DFT results

ScAuGe (P-62m) by r2SCAN meta-GGA => imaginary part of the interband dielectric function at 0.5 eV 20, imaginary part of the interband dielectric function at 0.75 eV 24, imaginary part of the interband dielectric function at 1 eV 33, imaginary part of the interband dielectric function at 1.25 eV 31, imaginary part of the interband dielectric function at 1.5 eV 24, imaginary part of the interband dielectric function at 2 eV 20
Au3In2Sb2 (C2/m) by r2SCAN meta-GGA => imaginary part of the interband dielectric function at 0.5 eV 62, imaginary part of the interband dielectric function at 0.75 eV 58, imaginary part of the interband dielectric function at 1 eV 41, imaginary part of the interband dielectric function at 1.25 eV 35, imaginary part of the interband dielectric function at 1.5 eV 34, imaginary part of the interband dielectric function at 2 eV 25
CuSeS (Pmn21) by r2SCAN meta-GGA => imaginary part of the interband dielectric function at 0.5 eV 15, imaginary part of the interband dielectric function at 0.75 eV 17, imaginary part of the interband dielectric function at 1 eV 10, imaginary part of the interband dielectric function at 1.25 eV 5.9, imaginary part of the interband dielectric function at 1.5 eV 4.2, imaginary part of the interband dielectric function at 2 eV 2.5
LaNiRhSi2 (I-4m2) by r2SCAN meta-GGA => imaginary part of the interband dielectric function at 0.5 eV 54, imaginary part of the interband dielectric function at 0.75 eV 41, imaginary part of the interband dielectric function at 1 eV 24, imaginary part of the interband dielectric function at 1.25 eV 17, imaginary part of the interband dielectric function at 1.5 eV 14, imaginary part of the interband dielectric function at 2 eV 12
B2 TiRu (Pm-3m) by r2SCAN meta-GGA => imaginary part of the interband dielectric function at 0.5 eV 10, imaginary part of the interband dielectric function at 0.75 eV 16, imaginary part of the interband dielectric function at 1 eV 15, imaginary part of the interband dielectric function at 1.25 eV 15, imaginary part of the interband dielectric function at 1.5 eV 19, imaginary part of the interband dielectric function at 2 eV 38
Ba6AsSe2Cl3 (C2/m) by r2SCAN+rVV10 => imaginary part of the interband dielectric function at 3 eV 2.0, imaginary part of the interband dielectric function at 5 eV 3.0
Fe2CuGa (I4/mmm) by r2SCAN meta-GGA => imaginary part of the interband dielectric function at 0.5 eV 30, imaginary part of the interband dielectric function at 0.75 eV 30, imaginary part of the interband dielectric function at 1 eV 30, imaginary part of the interband dielectric function at 1.25 eV 23, imaginary part of the interband dielectric function at 1.5 eV 20, imaginary part of the interband dielectric function at 2 eV 16
Ca4Sn5Ge2 (P2/m) by r2SCAN meta-GGA => imaginary part of the interband dielectric function at 0.5 eV 88, imaginary part of the interband dielectric function at 0.75 eV 55, imaginary part of the interband dielectric function at 1 eV 39, imaginary part of the interband dielectric function at 1.25 eV 28, imaginary part of the interband dielectric function at 1.5 eV 23, imaginary part of the interband dielectric function at 2 eV 15